| crystal | space group | case | functional | remark | result | experiment |
|---|---|---|---|---|---|---|
| Al2Ir | Immm, no. 71 | - | PBEsol | - | bulk modulus 194 GPa | - |
| Al2GaSbAs2 | Imm2, no. 44 | - | PET-OMAD-S (machine-learned potential) | - | bulk modulus 60 GPa | - |
| PbThRb2S4 | P2/m, no. 10 | - | MS0 | - | volume 30.4 Å³/atom | - |
| Sr3Sc4O9 | R3 | - | rigid-ion Morse (force field) | doubtful | elastic constant C44 48.35 GPa; Poisson's ratio (Hill average) 0.297; longitudinal speed of sound in a polycrystal 7.002 km/s; transverse speed of sound in a polycrystal 3.760 km/s; elastic Debye temperature 519.3 K | - |
| TaTlSrBaO6 | F-43m, no. 216 | - | HSE06 | - | volume 14.6 Å³/atom | - |
| B3N2As | I-4m2, no. 119 | at 7.5 GPa | PET-OMat-S+D3(BJ) (machine-learned potential) | - | volume 7.8 Å³/atom | - |
| CuInS2 | P3m1, no. 156 | on the lattice of YCuS2 | HSE06 | - | mean distance to the nearest neighbour 2.398 Å; mean distance from the In site to its 6 nearest neighbours 2.692 Å | - |
| InPtCd | F-43m, no. 216 | - | PET-OMAD-S (machine-learned potential) | - | highest zone-centre vibration of the computed cell 161.3 cm⁻¹ | - |
| SnThK2Se4 | P2/m, no. 10 | - | r2SCAN+D3(BJ)-ATM | - | hole mass (harmonic mean over directions) 0.578 m_e | - |
| wurtzite BeO | - | - | PBEsol | - | calculated band gap 7.62 eV | band gap 10.6 eV |
| NiBa3O4 | R-3c, no. 167 | +2.4% uniaxial strain along [11-20], other dimensions held | rigid-ion Morse (force field) | - | lowest optical phonon at the zone centre (negative if imaginary) 43.38 cm⁻¹ | - |
| V2CPb | P63/mmc, no. 194 | - | HISS | - | density of states within about 0.2 eV of the Fermi level 0.227 states/eV per atom | - |